Calculated properties

Q: What does DFT (r2SCAN) give for YGa3Ge (I4/mmm, #139)?
A: The net moment is 0.00 μB per atom.

Q: What does r²SCAN+rVV10 give for MgV2Se4 (I-4m2, #119)?
A: The energy of formation is -1.06 eV per atom.

Q: What does DFT (r2SCAN) give for Lu2V3Ge4 (Pnma, #62)?
A: The net moment is 0.00 μB per atom.

Q: What does r²SCAN+rVV10 give for YCr2As3 (P63/mmc)?
A: The volume is 18.9 Å³ per atom.